Simulation summary

Compound & Symmetry & System & Theory & Result \\
\hline
MgYPdCu & F-43m, cubic & - & SevenNet-l3i5 (machine-learned potential) & lowest optical-branch frequency at the BZ center (negative for an imaginary mode) 73.97 cm⁻¹ \\
Au$_3$TaSSe$_3$ & R3m, rhombohedral & - & DFT (LDA) & lowest optical-branch frequency at the BZ center (negative for an imaginary mode) 33.45 cm⁻¹ \\
AuGeSb & P3m1 & on the lattice of AuGeAs & DFT-r2SCAN & lowest optical-branch frequency at the BZ center (negative for an imaginary mode) 131.1 cm⁻¹ \\
YSO & Cmce, orthorhombic & - & DFT-PBEsol & lowest optical-branch frequency at the BZ center (negative for an imaginary mode) 74.24 cm⁻¹ \\
Hg$_2$Zn$_4$S$_3$Se$_3$ & P3m1, trigonal & -2% uniaxial strain along [0001] & PET-OMAD-S (machine-learned potential) & lowest optical-branch frequency at the BZ center (negative for an imaginary mode) 19.66 cm⁻¹ \\
Ca$_2$PbTe$_3$ & P-3m1, trigonal & - & DFT-PBEsol & lowest optical-branch frequency at the BZ center (negative for an imaginary mode) 51.77 cm⁻¹; isotropic average of the lattice thermal conductivity tensor at 300 K 2.183 W/(m·K); phonon thermal conductivity perpendicular to the c-axis at 300 K 2.249 W/(m·K); phonon thermal conductivity along the c-axis at 300 K 2.051 W/(m·K); mean phonon thermal conductivity κ$_{ph}$ at 300 K, excluding phonon-isotope scattering 2.209 W/(m·K); mean high-frequency relative permittivity 9.476 \\
ZrNb$_2$W$_3$ & P4/mmm, tetragonal & - & DFT-HSE06 & lowest optical-branch frequency at the BZ center (negative for an imaginary mode) 52.76 cm⁻¹ \\
YAuZn$_2$Ga & I-4m2, tetragonal & - & DFT-HSE06 & lowest optical-branch frequency at the BZ center (negative for an imaginary mode) 57.53 cm⁻¹ \\